transition-state theory on rev-vdW-DF2//r²SCAN+rVV10 run on bare Ir(111), reaction SiMe3* → SiMe2* + Me* (further dissociation; following SiMe3(NMe2) → SiMe3* + NMe2*; the grafted Si is bonded to one Ir of the surface), 1.02 nm² cell (remark: not checked against measurements) finished: log10 of the rate constant of crossing the barrier in s⁻¹ (from the start of the path, 100 °C) = 6.7, log10 of the rate constant of crossing the barrier in s⁻¹ (from the start of the path, 200 °C) = 7.8, log10 of the rate constant of crossing the barrier in s⁻¹ (from the start of the path, 300 °C) = 8.6, log10 of the rate constant of crossing the barrier in s⁻¹ (from the start of the path, 400 °C) = 9.1
transition-state theory on r²SCAN+rVV10 run on otherwise H-covered Si(001)-2×1, reaction SiH2Cl* + H* → SiH2* + HCl(g) (elimination from an adsorbed fragment; the group's Cl leaves with the other site's H, and its Si atom bonds to that site) at neighbouring atoms of two dimers in one row (Ge-SiH2Cl and Ge-H), 2.36 nm² cell (remark: not checked against measurements) finished: log10 of the rate constant of crossing the barrier in s⁻¹ (from the start of the path, 400 °C) = -6.4, log10 of the rate constant of crossing the barrier in s⁻¹ (from the start of the path, 600 °C) = -1.9, log10 of the rate constant of crossing the barrier in s⁻¹ (from the start of the path, 800 °C) = 1.0, log10 of the rate constant of crossing the barrier in s⁻¹ (from the start of the path, 1000 °C) = 2.9
transition-state theory on ωB97M-V//r²SCAN+rVV10 run on amorphous SiO2 with 4.1 OH/nm², reaction O-H* + Si(nPr)(OMe)3 → O-Si(nPr)(OMe)2* + MeOH (first ligand exchange), surface supercell of 1.45 nm² (remark: r2SCAN+rVV10 missed its lab check on barriers; one patch of a glass that a learned potential made) finished: log10 of the rate constant of crossing the barrier in s⁻¹ (from the adsorbed state, 100 °C) = -6.9, log10 of the rate constant of crossing the barrier in s⁻¹ (from the adsorbed state, 200 °C) = -2.8, log10 of the rate constant of crossing the barrier in s⁻¹ (from the adsorbed state, 300 °C) = -0.1, log10 of the rate constant of crossing the barrier in s⁻¹ (from the adsorbed state, 400 °C) = 1.8
transition-state theory on rev-vdW-DF2//r²SCAN+rVV10 run on otherwise H-saturated Si(001)(2×1) containing rebonded SB steps, reaction SiHCl3(g) → SiHCl2* + Cl* (dissociative adsorption) at two neighbouring rebonded atoms at a step's foot (bare Si and bare Si), surface supercell of 4.73 nm² (remark: r2SCAN+rVV10 missed its lab check on barriers; a barrierless path may exist; a lower path may exist) finished: log10 of the rate constant of crossing the barrier in s⁻¹ (from the adsorbed state, 800 °C) = 11.9, log10 of the rate constant of crossing the barrier in s⁻¹ (from the adsorbed state, 1000 °C) = 12.0
transition-state theory on r²SCAN+rVV10 run on clean (111) surface of Cu, reaction SiH2Cl* → SiH2* + Cl* (further dissociation; following SiH2Cl2 → SiH2Cl* + Cl*; the grafted Si is bonded to three Cu of the surface), surface supercell of 0.88 nm² (remark: not checked against measurements) finished: log10 of the rate constant of crossing the barrier in s⁻¹ (100 °C) = 8.7, log10 of the rate constant of crossing the barrier in s⁻¹ (200 °C) = 9.5, log10 of the rate constant of crossing the barrier in s⁻¹ (300 °C) = 10.0, log10 of the rate constant of crossing the barrier in s⁻¹ (400 °C) = 10.4
transition-state theory on rev-vdW-DF2//r²SCAN+rVV10 run on W(110) bearing 0.9 terrace F per nm², etch step *WO2 + *F → WO2F(g) (the W is an adatom, and takes F from the terrace), cell area 1.13 nm² (remark: not checked against measurements; a higher saddle may lie on the way; the products lie above the transition state) finished: log10 of the rate constant of crossing the barrier in s⁻¹ (25 °C) = -1.8, log10 of the rate constant of crossing the barrier in s⁻¹ (250 °C) = 4.4, log10 of the rate constant of crossing the barrier in s⁻¹ (600 °C) = 7.7
transition-state theory on HSE06-D3(BJ)//r²SCAN+rVV10 run on Cl-covered Si(001)-2×1, reaction Sn (second layer) + Si (top layer) → Sn (top layer) + Si (second layer) (direct exchange between the top two layers; the two bonded atoms swap places directly, with no adatom or vacancy to help), surface supercell of 2.36 nm² (remark: not checked against measurements) finished: log10 of the rate constant of crossing the barrier in s⁻¹ (400 °C) = -9.2, log10 of the rate constant of crossing the barrier in s⁻¹ (600 °C) = -4.1, log10 of the rate constant of crossing the barrier in s⁻¹ (800 °C) = -0.8, log10 of the rate constant of crossing the barrier in s⁻¹ (1000 °C) = 1.4
transition-state theory on HSE06-D3(BJ)//r²SCAN+rVV10 with a ωB97M-V cluster correction run on β-Si3N4(0001) with OH and NH coverages of 6.0 and 6.0 nm⁻², etch step (*N)SiF3 + HF(g) + HF(g) → *NH + HF(g) + SiF4(g) (HF breaking the last Si-N back bond, with a second HF as the proton's relay; once the site has reacted with 2 HF), in-plane cell area of 1.50 nm² (remark: r2SCAN+rVV10 missed its lab check on barriers; the surface is metastable, as it has a lower form) finished: log10 of the rate constant of crossing the barrier in s⁻¹ (from the adsorbed state, 25 °C) = -15.1, log10 of the rate constant of crossing the barrier in s⁻¹ (from the adsorbed state, 250 °C) = -3.6, log10 of the rate constant of crossing the barrier in s⁻¹ (from the adsorbed state, 600 °C) = 2.5
transition-state theory on rev-vdW-DF2//r²SCAN+rVV10 run on bare (110) face of InP, reaction PH2C(CH3)3(g) → PHC(CH3)3* + H* (dissociative adsorption; PHC(CH3)3 goes to the In atom and H to the P atom) at two top atoms that surface each other across a trough (bare In and bare P), simulation cell of area 1.47 nm² (remark: r2SCAN+rVV10 missed its lab check on barriers) finished: log10 of the rate constant of crossing the barrier in s⁻¹ (from the adsorbed state, 400 °C) = 8.8, log10 of the rate constant of crossing the barrier in s⁻¹ (from the adsorbed state, 550 °C) = 9.5, log10 of the rate constant of crossing the barrier in s⁻¹ (from the adsorbed state, 700 °C) = 10.0
transition-state theory on rev-vdW-DF2//r²SCAN+rVV10 run on hydroxylated monoclinic-phase HfO2 (-111), OH site density 2.3 per nm² terminal plus 2.3 per nm² bridging, reaction O-H* + MoOCl4 → O-MoOCl3* + HCl (first ligand exchange), surface supercell of 1.31 nm² (remark: r2SCAN+rVV10 missed its lab check on barriers; a lower path may exist) finished: log10 of the rate constant of crossing the barrier in s⁻¹ (from the adsorbed state, 100 °C) = 5.4, log10 of the rate constant of crossing the barrier in s⁻¹ (from the adsorbed state, 200 °C) = 6.9, log10 of the rate constant of crossing the barrier in s⁻¹ (from the adsorbed state, 300 °C) = 7.9, log10 of the rate constant of crossing the barrier in s⁻¹ (from the adsorbed state, 400 °C) = 8.6
transition-state theory on RPBE//r²SCAN+rVV10 run on otherwise H-saturated 4H-SiC(11-20), reaction PH2* → PH* + H* (decomposition of an adsorbed fragment; the group's H moves to a surface C atom that is bonded to its site) at two bonded surface atoms (Si-PH2 and bare C), surface supercell of 1.07 nm² (remark: r2SCAN+rVV10 missed its lab check on barriers) finished: log10 of the rate constant of crossing the barrier in s⁻¹ (1100 °C) = 9.7, log10 of the rate constant of crossing the barrier in s⁻¹ (1350 °C) = 10.2, log10 of the rate constant of crossing the barrier in s⁻¹ (1600 °C) = 10.6
transition-state theory on HSE06-D3(BJ)//r²SCAN+rVV10 run on H-covered Ge(111) with one adatom bound to each topmost Ge, etch step (*Ge)3Ge(OH) + HF(g) → (*Ge)2GeF(OH) + *GeH (HF breaking the Ge-Ge back bond), in-plane cell area of 1.25 nm² (remark: r2SCAN+rVV10 missed its lab check on barriers) finished: log10 of the rate constant of crossing the barrier in s⁻¹ (from the adsorbed state, 25 °C) = -24.5, log10 of the rate constant of crossing the barrier in s⁻¹ (from the adsorbed state, 250 °C) = -8.6, log10 of the rate constant of crossing the barrier in s⁻¹ (from the adsorbed state, 600 °C) = 0.0
transition-state theory on rev-vdW-DF2//r²SCAN+rVV10 run on clean Si(001)-2×1, with its top layer of As, reaction Bi (adatom) + As (top layer) → Bi (top layer) + As (adatom) (an adatom's exchange into the top layer), 2.36 nm² cell (remark: not checked against measurements) finished: log10 of the rate constant of crossing the barrier in s⁻¹ (400 °C) = 2.3, log10 of the rate constant of crossing the barrier in s⁻¹ (600 °C) = 4.8, log10 of the rate constant of crossing the barrier in s⁻¹ (800 °C) = 6.3, log10 of the rate constant of crossing the barrier in s⁻¹ (1000 °C) = 7.4
transition-state theory on HSE06-D3(BJ)//r²SCAN+rVV10 run on clean silicon (001) 2×1 surface with one arsenic atom in the nearest like top-layer site not bonded to the site, reaction SiH3CH3(g) → SiH2CH3* + H* (dissociative adsorption) at the two atoms of one dimer (bare Si and bare Si), surface supercell of 2.36 nm² (remark: r2SCAN+rVV10 missed its lab check on barriers) finished: log10 of the rate constant of crossing the barrier in s⁻¹ (from the adsorbed state, 800 °C) = 10.9, log10 of the rate constant of crossing the barrier in s⁻¹ (from the adsorbed state, 1000 °C) = 11.1
transition-state theory on r²SCAN+rVV10 run on hydroxylated β-Ga2O3(010) with 5.8 terminal and 5.8 bridging OH/nm², reaction OH* + aniline → NHPh* + H2O (surface group's replacement), surface supercell of 1.37 nm² (remark: not checked against measurements; a higher saddle may lie on the way; the barrier may be largely the molecule's release from another site; the products lie above the transition state) finished: log10 of the rate constant of crossing the barrier in s⁻¹ (from the adsorbed state, 100 °C) = 0.8, log10 of the rate constant of crossing the barrier in s⁻¹ (from the adsorbed state, 200 °C) = 3.4, log10 of the rate constant of crossing the barrier in s⁻¹ (from the adsorbed state, 300 °C) = 5.1, log10 of the rate constant of crossing the barrier in s⁻¹ (from the adsorbed state, 400 °C) = 6.3
transition-state theory on r²SCAN+rVV10 run on Re(0001) bearing 1.0 terrace Cl per nm², etch step *ReCl3 + *Cl → ReCl4(g) (the Re is an adatom, and takes Cl from the terrace), cell area 1.05 nm² (remark: not checked against measurements; a higher saddle may lie on the way; the products lie above the transition state) finished: log10 of the rate constant of crossing the barrier in s⁻¹ (25 °C) = -0.6, log10 of the rate constant of crossing the barrier in s⁻¹ (250 °C) = 5.2, log10 of the rate constant of crossing the barrier in s⁻¹ (600 °C) = 8.4